compound & space group & system & theory & result & experiment \\
\hline
LaCdScO4 & Pnma & - & DFT-r2SCAN & shear modulus of elasticity 61 GPa; elastic modulus 161 GPa & - \\
orthorhombic copper metavanadate & Pbcn & - & DFT-PBEsol & mass per unit volume 4.95 g/cm³; decomposition energy ΔE_d (compound minus competing phases) 25 meV atom⁻¹; density of states at the Fermi level 0.13 per eV per atom & - \\
tetragonal Sn₂Cs₄Br₃Cl₉ & P4mm & - & DFT-r2SCAN & ΔH_f -1.71 eV per atom & - \\
CaSc3Ge4Te4 & P4mm & - & r²SCAN+rVV10 & mass per unit volume 5.82 g/cm³; decomposition energy ΔE_d (compound minus competing phases) 245 meV atom⁻¹; crystal binding energy relative to isolated atoms 4.26 eV per atom; density of states at the Fermi level 0.44 per eV per atom & - \\
Hf2ZrN2 & R3m & - & DFT-r2SCAN & ΔH_f -1.60 eV per atom & - \\
orthorhombic MgAs₂Te₂Se₂ & Pnma & - & vdW-DF-cx & net spin moment 0.00 μ_B/atom & - \\
Ti3NbN4 & P-3m1 & - & DFT-r2SCAN & volume per atom 9.8 Å³/atom & - \\
Ba3Sb & C2/m & (100) surface & r²SCAN+rVV10 & work function Φ 2.68 eV & - \\
(10-16) 4H-gallium phosphide surface & P6₃mc & - & DFT-r2SCAN & E_surf 1.03 J/m^2 & GaP (zinc-blende, F-43m): surface energy = 1.9 J/m² ((110) face) \\
rhombohedral BiCO₃ & R3m & - & rev-vdW-DF2 & net spin moment 0.00 μ_B/atom & - \\
RhIrSe3 & Pca21 & (010) surface & r²SCAN+rVV10 & E_surf 0.89 J/m^2 & - \\
Li2Cu5S5 & C2 & (31-1) surface & DFT-PBEsol & E_surf 0.44 J/m^2 & - \\